| formula | symmetry | system | theory | result |
|---|---|---|---|---|
| (1 1 0)-oriented Ti3TaIn2 surface | No. 123 | 7.0 Å film | r²SCAN | average nearest-neighbor distance 2.807 Å; slab thickness between the outermost nuclei 4.910 Å; minimum atomic pair distance r_min 2.686 Å |
| Cd3Zn5Se4Te4 | No. 160 | S_Se defect (site 4 of 4), 1 in 12 | r²SCAN | lattice parameter a 4.268 Å; unit-cell parameter c 84.49 Å; average bond length at the dopant site (4 nearest neighbors) 2.550 Å; ΔV_atom/V_atom -0.543 % |